Computed values

Task: estimate the HSE06 result for the Al$_{C}$ defect in diamond (carbon) (most stable geometry for each charge state).
Answer: relaxation volume (charge state +1, electron reservoir at the VBM) 10.0 Å^3, defect relaxation volume in charge state +1 at E$_{F}$ = E$_{CBM}$ 10.9 Å^3, change in formation energy per unit tensile biaxial strain in the (001) plane for charge state +1 with the Fermi level at the valence band maximum -519 meV/%, dE_f/dε for uniaxial stress ∥ [110] (ε > 0 in tension, q = +1, E$_{F}$ = E$_{VBM}$, min. over orientations) -287 meV/% and maximum strain derivative of the defect formation energy over orientations, uniaxial tension along [110], charge state +1, Fermi level at the VBM -227 meV/%

Task: estimate the PBEsol result for Li on W's site in W (Im-3m) (remark: this method missed its lab check).
Answer: defect relaxation volume -3.0 Å^3, slope of the defect formation energy versus biaxial strain in the (110) plane (tensile positive) 70 meV/% and slope of defect formation energy vs. axial tensile strain, uniaxial stress in the [100] direction 27 meV/%